First-principles data

ScAlBr$_4$Cl$_2$ [P-1, #2] by HSE06 (remark: doubtful: it includes the strain energy of another functional's geometry) -> energy of mixing ΔE$_{mix}$ (reference states: ScAlCl$_6$ and ScAlBr$_6$, both in space group R-3) 8.711 meV per atom